At the rev-vdW-DF2 level, MoOI3 adsorbed on Si-terminated Mo3Si(110) shows a longest Mo–I bond in the adsorbed species of 3.21 Å and an intramolecular Mo–O bond length of the adsorbed species of 2.12 Å.